[RPBE//r2SCAN+rVV10] LaCl3(10-10), reaction La(HCOO)2* + Cl* → La vacancy + LaCl(HCOO)2(g) at a top La atom (originally bonded to 8 Cl), 1.96 nm² cell (remark: not checked against measurements): desorption energy (E_des) of the etch product = 2.10 eV
[r2SCAN+rVV10] GaF3(01-12) with a single GaF3 unit added, reaction Ga(NH3)* + 3 F* → GaF3(NH3)(g) at the added Ga atom (originally bonded to 6 F), 2.01 nm² surface cell (remark: not checked against measurements): desorption energy (E_des) of the etch product = 3.05 eV
[r2SCAN+rVV10] fluorinated monoclinic HfO2(-111) surface at a F coverage of 18.3 nm⁻², reaction Hf(tfac)4* → Hf vacancy + Hf(tfac)4(g) (tfac = trifluoroacetylacetonate) at a top Hf atom (originally bonded to 6 F; already out on the surface, 6.3 Å from its lattice site), rebuilt surface structure, A_cell = 1.31 nm² (remark: not checked against measurements; crowded by its periodic images; includes a rearrangement of the surface; the surface has many rebuilt forms, and lower ones may exist; the surface is metastable, as it has a lower form): desorption energy (E_des) of the etch product = 3.45 eV
[ωB97M-V//r2SCAN+rVV10] α-AlF3(01-12) with one extra AlF3 formula unit, reaction Al(acnac)3* → Al(acnac)3(g) (acnac = 4-iminopent-2-en-2-olate) at the added Al atom (originally bonded to 5 F), 1.92 nm² surface cell (remark: not checked against measurements; a state may be metastable; crowded by its periodic images): desorption energy (E_des) of the etch product = 4.55 eV